Simulation summary

WZr3Ba2F20 (#1) | r2SCAN | crystal density: 4.66 g/cm3 | formation energy ΔE_cp relative to the most competing phases: 36 meV/atom | crystal binding energy relative to isolated atoms: 5.63 eV/atom
MoBe35O36 (#156) | r²SCAN0 (remark: the magnetic order is undecided) | magnetization M: 0.06 Bohr magnetons per atom
LiCa4Ag3 (Pmm2) | PBEsol | G: 14 GPa | modulus of elasticity in tension: 36 GPa
Bi2Ca3O7 (#36), (5 1 0) face | r²SCAN+rVV10 (remark: perhaps lowered by a distortion) | surface formation energy: 0.88 J/m²